DFT results

[r²SCAN] CaTaAsO₆ (P3̄1c, #163), evaluated at temperature T = 600 K: lattice thermal conductivity (a) = 3.5 W/(m K), lattice thermal conductivity (b) = 3.5 W/(m K), lattice thermal conductivity (c) = 1.8 W/(m K)
[r²SCAN] YPO₄ (P2₁/c, #14), evaluated at temperature T = 600 K: lattice thermal conductivity (a) = 2.3 W/(m K), lattice thermal conductivity (b) = 2.2 W/(m K), lattice thermal conductivity (c) = 2.2 W/(m K)